DFT results

PBE+D3 run on GaS [R-3m], nanosheet, 3 ML finished: ionization energy = 5.54 eV; vs observed: GaS (P63/mmc): ionisation energy 6.5 eV
PBE run on geikielite (MgTiO3) [R-3], (0001) surface, film thickness 9.2 Å finished: ionization energy = 5.92 eV
PBE run on (10-10) SnSi5C6 surface [P31m], film thickness 9.5 Å finished: ionization energy = 5.81 eV
PBE+D3(BJ) run on Sn2S3Se [Cm], nanosheet, 2 ML (remark: doubtful) finished: ionization energy = 6.12 eV
PBEsol+D3(BJ) run on (11-20) wurtzite GaP surface [P63mc], film thickness 5.7 Å finished: ionization energy = 5.69 eV; vs observed: GaP (F-43m): ionisation energy 6.01 eV
PBE run on (11-20) Zn5S3Se2 surface [R3m], film thickness 3.9 Å finished: ionization energy = 6.04 eV
RPBE run on (110) 3C-SiC surface, H-passivated thin film, t = 4.7 Å finished: ionization energy = 5.10 eV
HSE06@PBE run on GeSiN2O [P21], (001) surface, 19.3 Å film finished: ionization energy = 7.47 eV
rev-vdW-DF2 run on Sr2ZrSnO6 [P4/mbm], (100) surface, 5.8 Å film finished: ionization energy = 5.68 eV
rev-vdW-DF2 run on BiSb3Se4Te2, neutral selenium vacancy defect (site 3 of 4) in a sheet, 20-atom host supercell finished: ionization energy = 5.23 eV
PBE run on GaAl2As3 [Imm2], (100) surface, 8.1 Å film finished: ionization energy = 5.24 eV
r2SCAN run on (010) beta-AgAlO2 surface, film thickness 6.9 Å finished: ionization energy = 6.00 eV
PBEsol0 run on GeBi2Te4 [R3m], nanosheet, thickness 1 layer (remark: doubtful) finished: ionization energy = 6.01 eV
HSE06 run on TiO2, (001) film, about 9 Å thick, with S for the outermost O finished: ionization energy = 7.88 eV
HSE06 run on RbAuS, (100) slab, ≈10-Å-thick layer finished: ionization energy = 4.83 eV
PBE run on CaMg2I6, neutral magnesium vacancy defect in a sheet, 27-atom host supercell (remark: doubtful) finished: ionization energy = 5.63 eV